Simulation summary

When VPS4 (P-1) is calculated with r2SCAN+rVV10, the layer thickness z$_{max}$ − z$_{min}$ from atomic coordinates is 4.70 Å, the layer-to-layer distance in the crystal is 6.50 Å and the shortest distance between atoms in adjacent layers is 3.51 Å. We ran DFT (r2SCAN) on the (0001) surface of BaTiSi3O9 (P-6c2) (ending in half a plane of BaTi over 3 O) and found that its outward relaxation of surface Ti atoms relative to the slab center is -0.52 Å and its outward relaxation of surface Ba atoms relative to the slab center is 0.11 Å. When the point defect $\mathrm{Li_{Ca}}$ in SnPtCa$_{2}$O$_{6}$ (P2$_{1}$/c, no. 14) is calculated with r2SCAN with HSE06 band edges (remark: further charges may be stable), the number of unpaired electrons per defect of charge 0 is 1 and the number of unpaired electrons per defect of charge -1 is 0.00. We ran r2SCAN+rVV10 on AuBrCl (P2$_{1}$/c, no. 14) and found that its exfoliation energy is 17.7 meV/Å², its exfoliation energy is 133 meV/atom, its work function W of the 2D sheet is 5.85 eV, its layer thickness z$_{max}$ − z$_{min}$ from atomic coordinates is 0.040 Å and its layer-to-layer distance in the crystal is 3.38 Å.